First-principles data

Sc$_2$SnTe$_4$ (Pnma), temperature: 300, bands: hse06, carriers: holes, doping: 19 by phonons at Γ and the response to a field (r2SCAN+rVV10) → effective polar-mode energy E$_{po}$ 14 meV
BiTaO4 (Pnna) by phonons at Γ and the response to a field (r2SCAN+rVV10) → effective polar-mode energy E$_{po}$ 63 meV